compound & symmetry & case & functional & remark & result \\
\hline
Nb5Bi & Cmmm & - & PET-MAD-S 1.6 (machine-learned potential) & - & volume 19.1 Å³/atom \\
AuGa2Pt & #26 & (110) surface plane, 9.3 Å thin film & HSE & - & density of states within about 0.2 eV of the Fermi level 0.229 states/eV per atom \\
Fe5Mn & #191 & - & PET-OMat-S (machine-learned potential) & doubtful: the cell and its end members may not have kept one structure & energy of mixing from Fe and Mn in the P6/mmm structure 3.520 meV/atom \\
Ca3PdIn3Ge2 & P31m & neutral In vacancy, 27-atom cell & HSE & - & density of states within about 0.4 eV of the Fermi level 0.332 states/eV per atom \\